First-principles data

1. FeCrTeO6 (P42nm): r²SCAN+U magnetic moment 0.2 μ_B/atom
2. K$_{3}$Sr$_{2}$Y$_{3}$Se$_{8}$ (Pm, monoclinic): r²SCAN+rVV10 magnetic moment 0.0 μ_B/atom
3. Sc2Ir5AlB2 (P4/mbm): DFT (PBE) magnetic moment 0.0 μ_B/atom
4. Y$_{3}$BC$_{3}$ (P4/mmm, tetragonal): r2SCAN meta-GGA magnetic moment 0.0 μ_B/atom
5. IrHfK2O6 (Fmmm): r2SCAN meta-GGA magnetic moment 0.0 μ_B/atom
6. Rh$_{2}$VSn (Fm$\bar{3}$m, cubic): DFT (PBE) magnetic moment 0.7 μ_B/atom
7. Ba2Sb2As (Fmmm): DFT (PBE) magnetic moment 0.0 μ_B/atom
8. Pb$_{2}$FeCl$_{2}$F$_{4}$ (I4/mmm, tetragonal): r2SCAN meta-GGA magnetic moment 0.0 μ_B/atom
9. NBBF (NaBe$_{2}$(BO$_{3}$)F$_{2}$) (C2, monoclinic): r2SCAN meta-GGA magnetic moment 0.0 μ_B/atom
10. TlHgSeS (C2, monoclinic): r²SCAN+rVV10 magnetic moment 0.0 μ_B/atom
11. KOsO4 (I41/a): r²SCAN+rVV10 magnetic moment 0.0 μ_B/atom
12. NaAgFeF$_{6}$ (C2, monoclinic): r²SCAN+U (remark: the magnetic order is undecided) magnetic moment 0.0 μ_B/atom